Relaxed structures from a DFT study of ZrCp(NMe2)3 adsorbed on hydroxylated bixbyite Y2O3(111), with 3.1 bridging OH per nm²

They can include metastable forms and reference structures, such as a clean host or a free molecule. Learned potentials proposed many of the starting structures, and made any amorphous part.

The free adsorbate (C11H23N3Zr), relaxed in r2SCAN+rVV10:
38
C11H23N3Zr
Zr -0.008 -0.045 0.254
C -0.658 -1.304 2.393
C -1.36 -0.082 2.457
C -0.413 0.963 2.603
C 0.873 0.386 2.62
C 0.724 -1.016 2.48
H -1.096 -2.283 2.272
H -2.432 0.033 2.4
H -0.635 2.017 2.673
H 1.81 0.916 2.705
H 1.53 -1.735 2.454
C -1.043 1.736 -1.817
N -1.3 1.413 -0.422
C -2.343 2.256 0.107
H -1.943 1.589 -2.434
H -0.726 2.783 -1.941
H -0.252 1.102 -2.23
H -3.282 2.128 -0.451
H -2.077 3.322 0.039
H -2.543 2.024 1.152
C 0.139 -3.001 -0.53
N -0.501 -1.736 -0.814
C -1.594 -1.896 -1.748
H 0.961 -2.876 0.181
H -0.564 -3.735 -0.104
H 0.565 -3.45 -1.439
H -2.079 -0.938 -1.939
H -1.245 -2.301 -2.709
H -2.358 -2.591 -1.365
C 2.452 1.723 -0.172
N 1.843 0.461 -0.529
C 2.738 -0.357 -1.313
H 2.749 2.294 -1.065
H 3.358 1.594 0.444
H 1.754 2.349 0.393
H 3.038 0.152 -2.242
H 3.666 -0.598 -0.769
H 2.255 -1.295 -1.591
